Computed values

freestanding ZrO2 membrane with (001) faces and 4 cation layers, derived from the tetragonal P42/nmc polymorph, indexed with a = 3.6 Å, b = 3.6 Å, c = 5.2 Å, no adsorbates
functional: LDA on r2SCAN+rVV10 geometries
remark: not checked against measurements
γ_surf (mean of both faces): 1.65 J/m^2
energy difference E − E_m (m: bulk monoclinic P21/c phase): 718.0 meV per cation
energy of the parent bulk crystal relative to the bulk monoclinic (P21/c) phase: 54.7 meV per cation
magnitude of the vacuum-level step across the film: 0.00 eV

M-phase (P21/c) HfO2 (100) film with 6 layers of metal ions and vacuum on both sides, HF adsorbed on both faces, 1 per 27 Å² on each
functional: r2SCAN+rVV10
remark: not checked against measurements
γ_surf (mean of both faces, relative to the crystal and free HF at 0 K): 0.70 J/m^2
relative energy (references: bulk monoclinic P21/c and free HF, 0 K): 198.0 meV per cation
binding energy per adsorbed HF relative to the pristine film (negative for favorable binding): -2.550 eV

freestanding (101)-oriented rutile TiO2 (P42/mnm) film 7 cation layers thick, uncovered surfaces
functional: one-shot HSE06 on r2SCAN+rVV10 orbitals and geometries
remark: not checked against measurements
γ_surf (mean of both faces): 1.13 J/m^2

RuAl (ruthenium aluminide) (space group #221), (111) face, outer planes as cut: Ru/Al/Ru/Al at depths of 0.0/0.9/1.7/2.6 Å
functional: optB88-vdW//rev-vdW-DF2
remark: not checked against measurements
γ_surf (at mid-range chemical potentials): 3.36 J/m^2

free-standing (0001) film of 8 cation layers cut from layered hexagonal (P63/mmc) AlN, indexed with a = 3.3 Å, b = 3.3 Å, c = 4.1 Å, no adsorbates
functional: PBEsol on r2SCAN+rVV10 geometries
remark: not checked against measurements
γ_surf (mean of both faces): 0.95 J/m^2
energy above the bulk wurtzite phase (P63mc): 323.1 meV per cation
energy of the crystal that it was cut from relative to the bulk wurtzite (P63mc) phase: 183.6 meV per cation
magnitude of the vacuum-level step across the film: 0.00 eV

a free-standing (010) film of 4 cation layers cut from antipolar orthorhombic (Pbca) Hf0.5Zr0.5O2, indexed on a 10.0 × 5.2 × 5.1 Å cell, Hf and Zr in alternate planes, bare
functional: PBEsol on r2SCAN+rVV10 geometries
remark: not checked against measurements
γ_surf (mean of both faces): 1.65 J/m^2
energy difference E − E_m (m: bulk monoclinic P21/c phase): 694.3 meV per cation
energy of the parent bulk crystal relative to the bulk monoclinic (P21/c) phase: 40.9 meV per cation
magnitude of the vacuum-level step across the film: 0.00 eV

Ru (ruthenium metal) (space group #194), (20-21) face, unreconstructed stepped surface, (10-10) terraces with closely spaced top two planes, edge termination second lowest in PBEsol energy, with 6-fold coordinated Ru as its least coordinated atom
functional: DFT-PBEsol
remark: not checked against measurements
γ_surf: 3.81 J/m^2

12-cation-layer α-Al2O3(10-10) slab (corundum, R-3c) in vacuum, hkl in the 4.8 × 4.8 × 13.0 Å cell setting, 9 H2O/62 Å² adsorbed on each face
functional: PBEsol on r2SCAN+rVV10 geometries
remark: the same calculation in r2SCAN+rVV10 missed its lab check
γ_surf (mean of both faces, relative to the crystal and free H2O at 0 K): -0.92 J/m^2
binding energy per adsorbed H2O relative to the pristine film (negative for favorable binding): -1.372 eV

free-standing (0001) film of 6 cation layers cut from hexagonal (P-3m1) La2O3, indexed with a = 3.9 Å, b = 3.9 Å, c = 6.1 Å, no adsorbates
functional: r2SCAN+rVV10
remark: not checked against measurements
γ_surf (mean of both faces): 0.97 J/m^2
energy relative to the bulk hexagonal (P-3m1) phase: 270.8 meV per cation
magnitude of the vacuum-level step across the film: 0.00 eV

Ni2Si (dinickel silicide) (space group #62), (111) face, outer planes as cut: Ni/Ni/Ni/Ni at depths of 0.0/0.1/0.3/0.4 Å, axes: 5.0 × 3.7 × 7.0 Å
functional: r2SCAN+rVV10//rev-vdW-DF2
remark: not checked against measurements
γ_surf (at mid-range chemical potentials): 2.76 J/m^2

Ir (iridium) (space group #225), (223) face, unreconstructed (111) vicinal
functional: LDA on rescaled PBEsol geometries
remark: not checked against measurements
γ_surf: 3.14 J/m^2